Computed values

InSn2N [P63/mmc]
functional: PBE
length of lattice vector a: 3.333 Å
lattice parameter c: 17.88 Å
theoretical density: 7.074 g/cm3
avg. NN distance r_NN: 2.660 Å

orthorhombic Y3CoO6 [Cmc2_1, #36]
functional: PBE+U
largest atomic spin magnetic moment: 2.980 μB